DFT results

DFT-r2SCAN gives an O vacancy with 2 N in place of 2 O beside it near the interface of orthorhombic Hf0.5Zr0.5O2(100) on amorphous Al2O3 (at a depth of 0.0 Å in amorphous Al2O3 from interface 1) (remark: one site in one model; the glass itself may hold the carrier; the defect moves or rebonds away from this site; includes a wider rearrangement of the stack; the same calculation in HSE06 missed its lab check) a transition level above valence band of orthorhombic Hf0.5Zr0.5O2 (0/-1) of 4.08 eV and a transition level above valence band of orthorhombic Hf0.5Zr0.5O2 (-1/-2) of 4.17 eV.